DFT results

LDA (VWN) run on gold(II) fluoride (AuF₂) (#64), +2% uniaxial strain along [001] finished: calculated Eg = 0.00 eV
B3PW91 run on copper(I) chromite (CuCrO₂) (#63), -3% uniaxial strain along [100] (remark: doubtful: the step to a band edge, which was taken from another method's bands, may not hold here) finished: calculated Eg = 3.38 eV [measured: unstrained CuCrO2 (R-3m): band gap = 3.2 eV]